Simulation summary

compound, symmetry, case, method, remark, result
SrAgSF, P4/nmm, -, r2SCAN+rVV10, -, average volume per atom 18.5 A^3/atom
ZrSn3O8, P21212, -, r2SCAN, -, weighted surface energy of the Wulff shape 1.49 J/m2; relative area of the most exposed facet family in the Wulff construction 50 %; flatness of the Wulff construction 1.11; elongation of the equilibrium crystal habit 1.01; ECS sphericity 0.94; nanoparticle formation energy (size 5 nm) -2.156 eV/atom
K4PdPtAs4, C2/m, -, HSE06, -, calculated E_g^dir 1.24 eV; calculated E_gap with SO coupling 1.19 eV
Cd2Al2O5, Cc, -, an optimally tuned hybrid (PBE-based), -, tuned SR EXX fraction 26.5 %; ⟨r²⟩ − ⟨r⟩² of the Wannier function used for tuning 1.03 Å²
Fe2VAl, P-3m1, -, HSE06, -, calculated E_gap 0.44 eV
KNbSe2, P63/mmc, (0001) surface, r2SCAN+rVV10, -, vacuum work function 2.08 eV
orthorhombic CaHfO3, Pnma, Cu interstitial (Cu(i)), "the study of a defect (r2SCAN, against HSE06's band edges)", -, "defect formation energy E_f (E_F at midgap, most favorable chemical potentials) 3.09 eV; Cu_i formation energy (E_F at midgap, elemental Cu reference) 3.09 eV"
UHf3C4, Pmmm, -, r2SCAN, -, bulk modulus K 219 GPa
GdCu8Mg3InSi3Te4Se12, Pm, -, r2SCAN, -, calculated E_gap 0.86 eV
Nb4Al4Si7C14, P3m1, -, r2SCAN, -, formation energy from the elements -0.32 eV/atom
Zn4O(AsO4)2, P21/c, -, r2SCAN, -, rigidity modulus 40 GPa; Young's modulus (Y) 107 GPa
chalcopyrite CdSiSb2, -, -, r2SCAN, -, high-frequency dielectric constant ε_∞ (r2SCAN) 14.82
YTa4C5, I4/m, dilute Cu impurity, r2SCAN, -, ΔH_sol(Cu) 2.28 eV; heat of solution of copper at its solubility limit 2.28 eV; ΔV per Cu atom -6.5 Å³; heat of solution at saturation minus that from the element 0.00 eV
PrYSiO4Te, Pbcm, -, "the study of doping limits (r2SCAN, against HSE06's band edges)", -, E_pin(p-type) − E_VBM -0.01 eV; n-type doping limit below the CBM 1.12 eV
KLi3TiO4, I41/a, -, r2SCAN+rVV10, -, average volume per atom 11.6 A^3/atom
K2NiF4-type CaNdAlO4, I4mm, -, r2SCAN, -, rigidity modulus 103 GPa; Young's modulus (Y) 258 GPa
In3GaN4, Pmn21, -, r2SCAN, -, density ρ 6.76 g/cm3; energy relative to competing phases 15 meV atom⁻¹; atomisation energy per atom 3.86 eV/atom
NaBaTiTaO6, F-43m, -, HSE06, -, formation energy from the elements -2.96 eV/atom
FeAlSi, I4mm, -, r2SCAN, -, formation energy from the elements -0.23 eV/atom
ZnGaPS, Pca21, Cu on the Zn site (Cu(Zn)), "r2SCAN, against HSE06's band edges", -, "acceptor level above the VBM 0.87 eV; ionization energy of the deepest defect level, measured from the nearer band edge 0.87 eV"
KSr7Ir4Ta4O24, R3, -, r2SCAN, the magnetic order is undecided, magnetization M 0.02 μB/atom
CdSc4Hf(AsO4)6, Imm2, "neutral vacant O site (Va(O)), O-rich chemical potentials", r2SCAN, -, defect formation energy 1.76 eV
V2W3O12, Cmm2, -, r2SCAN, the magnetic order is undecided, magnetization M 0.00 μB/atom
Mg2Sn5Te8, P-3m1, -, r2SCAN, -, density ρ 5.50 g/cm3; energy relative to competing phases 31 meV atom⁻¹; atomisation energy per atom 2.96 eV/atom; electronic DOS g(E_F) 0.29 per eV per atom